- Hf3Zr3C2N2 (P1), Se substituting for N (next to 4 Hf and 2 Zr), 1 in 6: AM05 (remark: doubtful: it includes the strain energy of another functional's geometry) energy of substitution 3.7 eV
- tetragonal Hf2O8SiSn (I-4m2, No. 119), germanium at the tin position, sublattice concentration 1/4: LDA calculated largest eigenvalue gap in the neighborhood of the Fermi level 3.631 eV, calculated energy gap between occupied and unoccupied states 3.631 eV